Calculated properties

## monoclinic ZrO2, complex of a H interstitial defect and Y on the Zr site, charge -1, spin 1/2, about C1 symmetry, nucleus: Zr with 7 O at 2.05 to 2.29 Å, 5.7 Å from the atom with the most spin
PBEsol on HSE06 geometries results
remark: hardly checked against measurements for such a metal; this charge is never the stable one; the orbital term is left out, and may be large; the isotropic part lacks core polarization
⁹¹Zr anisotropic hyperfine coupling constant b (A∥ = a + 2b): 0.56 MHz

## ordered Hf0.5Zr0.5O2 in Pc, monoclinic, complex of Ti on the Hf site and Sc on the Hf site, polar orthorhombic phase, Hf and Zr in alternate (001) planes, charge 0, spin 1/2, about C1 symmetry, nucleus: Zr with 7 O at 2.03 to 2.26 Å, 3.16 Å from the atom with the most spin
HSE results
remark: hardly checked against measurements for such a metal; a lower, rearranged state exists; the isotropic part lacks core polarization
⁹¹Zr anisotropic hyperfine coupling constant b (A∥ = a + 2b): -0.21 MHz

## α-Al2O3 in R-3c, Zn on Al's site next to Zr on Al's site, charge +1, spin 1/2, about C1 symmetry, nucleus: Zr with 6 O at 1.96 to 2.19 Å, part of the defect, 4.28 Å from the atom with the most spin
r²SCAN on HSE06 geometries results
remark: the isotropic part lacks core polarization; in a test radical the isotropic part was over 25% off the all-electron value
⁹¹Zr anisotropic hyperfine coupling constant b (A∥ = a + 2b): -0.54 MHz